DFT results

We ran CCSD(T)//PBE0-D3(BJ) on the gas-phase reaction ZnH(OiPr) → ZnH(OH) + propene (remark: not checked against measurements) and found that its reaction enthalpy ΔHr at T = 298 K is 57.7 kJ/mol.

When the gas-phase silylation Ta((CH3)3CN)(N(CH3)2)3 + Si2H6 → Ta((CH3)3CN)(N(CH3)2)2(SiH3) + SiH3N(CH3)2 is calculated with r2SCAN-D4//ωB97X-D3(BJ) (remark: not checked against measurements), the enthalpy change of the reaction at 298 K is 35.2 kJ/mol.

When the gas-phase reaction SiH3(NMe2) + H2O → SiH2(NMe2)(OH) + H2 is calculated with CCSD(T)//PBE0-D3(BJ), the reaction enthalpy ΔHr at T = 298 K is -97.4 kJ/mol.

When the gas-phase reaction P(NMe2)3 + HF → PF(NMe2)2 + HNMe2 is calculated with ωB97M-V//PBE0-D3(BJ) (remark: not checked against measurements), the reaction enthalpy ΔHr at T = 298 K is -52.3 kJ/mol, the reaction free energy at 298 K and 1 bar is -65 kJ/mol, the reaction free energy at 500 K and 1 bar is -74 kJ/mol and the reaction free energy at 700 K and 1 bar is -82 kJ/mol.

We ran ωB97M-V//ωB97X-D3(BJ) on the gas-phase reaction Al(CH3CH(CH3)O)(CH3)2 + cyclo[NHSiH2NHSiH2] → Al(NHSiH2NHSiH2CH3)(CH3CH(CH3)O)(CH3) (second reactant: a molecular model of a silazane ring of two Si; surface modeled: silicon nitride) (remark: not checked against measurements; the new group bends back onto the metal, which a surface may not allow; a structure keeps a stray imaginary mode) and found that its enthalpy change of the reaction at 298 K is -164.2 kJ/mol, its Gibbs free energy of reaction at 100 °C and 1 bar is -88.0 kJ/mol, its Gibbs free energy of reaction at 200 °C and 1 bar is -67.7 kJ/mol, its Gibbs free energy of reaction at 300 °C and 1 bar is -47.5 kJ/mol and its Gibbs free energy of reaction at 400 °C and 1 bar is -27.6 kJ/mol.

We ran r2SCAN+rVV10//PBE0-D3(BJ) on the gas-phase reaction TaH3Cp2 → TaH2Cp2 + H (remark: not checked against measurements) and found that its reaction enthalpy ΔrH at T = 298 K is 263.6 kJ/mol.

We ran PBE0-D3(BJ) on the gas-phase reaction Al(C2H5)I2 → AlI2 + C2H5 (remark: not checked against measurements) and found that its reaction enthalpy ΔrH at T = 298 K is 295.0 kJ/mol and its ΔrS at 298 K, 1 bar is 179 J/(mol K).

When the gas-phase protolysis NbCl5 + CH3CH(CH3)OH → Nb(CH3CH(CH3)O)Cl4 + HCl is calculated with PW6B95-D3(BJ)//ωB97X-D3(BJ) (remark: the same calculation in ωB97M-V missed its lab check on transition metals' reaction enthalpies), the enthalpy change of the reaction at 298 K is -39.6 kJ/mol.

We ran CCSD(T)//ωB97X-D3(BJ) on the abstraction reaction SiH2Cl2 + CH3 → SiH2Cl + CH3Cl in the gas phase and found that its enthalpy change of the reaction at 298 K is 115.1 kJ/mol.

When the gas-phase reaction Ca(NMe2)2 → CaH(NMe2) + MeN=CH2 is calculated with ωB97M(2)//PBE0-D3(BJ) (remark: not checked against measurements), the reaction enthalpy ΔHr at T = 298 K is 157.8 kJ/mol.

When the gas-phase reaction Ni(Me-amd)2 → Ni(CH3NCNCH3)(Me-amd) + CH3 (Me-amd: N,N'-dimethylacetamidinate) is calculated with RPBE//PBE0-D3(BJ) (remark: not checked against measurements), the reaction enthalpy ΔrH at T = 298 K is 269.7 kJ/mol.

We ran PBE0-D3(BJ) on the gas-phase reaction SeH(nPr) → SeH2 + propene (remark: not checked against measurements) and found that its reaction enthalpy ΔHr at T = 298 K is 87.1 kJ/mol and its molar reaction entropy Δ_rS_m at 298 K and 1 bar is 148 J/(mol K).

When the gas-phase reaction Al(CH3CH(CH3)O)(C2H5)2 → Al(C2H5)2 + CH3CH(CH3)O is calculated with r2SCAN+rVV10//PBE0-D3(BJ) (remark: not checked against measurements), the reaction enthalpy ΔrH at T = 298 K is 465.4 kJ/mol.

We ran ωB97M(2)//PBE0-D3(BJ) on the gas-phase reaction Pt(acac)2 + H2 → PtH(acac) + Hacac (acac: acetylacetonato) (remark: not checked against measurements) and found that its reaction enthalpy ΔHr at T = 298 K is 182.5 kJ/mol.

When the gas-phase reaction In(NEtMe) → In(NHMe) + C2H4 is calculated with ωB97M(2)//PBE0-D3(BJ) (remark: not checked against measurements), the reaction enthalpy ΔHr at T = 298 K is 86.4 kJ/mol.

We ran optB88-vdW//PBE0-D3(BJ) on the gas-phase reaction Ir(EtCp)(cod) → Ir(cyclo[C(CH2)CHCHCHCH])(cod) + CH3 (cod: 1,5-cyclooctadiene) (remark: not checked against measurements) and found that its reaction enthalpy ΔrH at T = 298 K is 309.0 kJ/mol.

We ran ωB97M-V//PBE0-D3(BJ) on the gas-phase reaction GeH3(NEt2) → GeH2 + HNEt2 (remark: not checked against measurements) and found that its reaction enthalpy ΔHr at T = 298 K is 134.4 kJ/mol, its reaction free energy at 298 K and 1 bar is 88 kJ/mol, its reaction free energy at 500 K and 1 bar is 55 kJ/mol and its reaction free energy at 700 K and 1 bar is 24 kJ/mol.

When the gas-phase reaction Al(Me-amd)(C2H5)2 → AlH(Me-amd)(C2H5) + C2H4 (Me-amd: N,N'-dimethylacetamidinate) is calculated with CCSD(T)//PBE0-D3(BJ) (remark: the same calculation in ωB97M-V missed its lab check), the reaction enthalpy ΔrH at T = 298 K is 115.6 kJ/mol.

We ran CCSD(T)//ωB97X-D3(BJ) on gas-phase silyl group transfer between SnCl2 and Si2H6 producing Sn(SiH3)Cl and SiH3Cl (remark: not checked against measurements) and found that its enthalpy change of the reaction at 298 K is 45.2 kJ/mol.

We ran PBE0-D3(BJ) on the gas-phase reaction Si2H6 + NH3 → SiH3(NH2) + SiH4 (remark: not checked against measurements) and found that its reaction enthalpy ΔHr at T = 298 K is -30.1 kJ/mol and its molar reaction entropy Δ_rS_m at 298 K and 1 bar is 3 J/(mol K).

We ran CCSD(T)//PBE0-D3(BJ) on the gas-phase reaction cyclo[CH2CH2CH2CHCH] → cyclo[CH2CH2CHCHCH] + H (remark: not checked against measurements) and found that its reaction enthalpy ΔrH at T = 298 K is 352.0 kJ/mol.

When the gas-phase reaction RuCl2(CO)3 → RuCl(CO)3 + Cl is calculated with PBE0-D3(BJ) (remark: not checked against measurements), the reaction enthalpy ΔrH at T = 298 K is 291.7 kJ/mol and the ΔrS at 298 K, 1 bar is 138 J/(mol K).

We ran r2SCAN-D4//ωB97X-D3(BJ) on the vapor-phase conversion of RhCl(CO) into RhH(CH3O)Cl(CO) via CH3OH oxidative addition (remark: the same calculation in ωB97M-V missed its lab check on transition metals' reaction enthalpies) and found that its enthalpy change of the reaction at 298 K is -66.2 kJ/mol.

We ran PBE0-D3(BJ)//ωB97X-D3(BJ) on the gas-phase reaction between AlF3 and SiCl2 yielding the insertion product Al(SiCl2F)F2 and found that its enthalpy change of the reaction at 298 K is -121.7 kJ/mol.